PET-MAD-S 1.6 (machine-learned potential) run on orthorhombic BaMgAg2Zn [Imm2, orthorhombic] finished: V/N = 24.6 Å³ per atom